methylated a-SiO₂ (SiOCH model) with 2.8 Si-CH₃ and 1.4 OH per nm², reaction O-[C3H9Si]* + Ir(acac)3 → O-Ir(acac)2* + [C3H9Si]acac (Ir(acac)3 = tris(acetylacetonato)iridium) at a full inhibitor layer of (dimethylamino)trimethylsilane (bound by SiMe3(NMe2) + H* → SiC3H9* + C2H7N; 0.7 per nm²), 1.45 nm² cell, gas at 10 Pa; transition-state theory on rev-vdW-DF2//r2SCAN+rVV10 (remark: not checked against measurements; crowded by its periodic images; from a constrained structure, not a true saddle; one patch of a glass that a learned potential made; the slab may have a lower form; with estimated vibrations); log10 of the rate constant of the reaction from the adsorbed state in s⁻¹ (250 °C): -30.5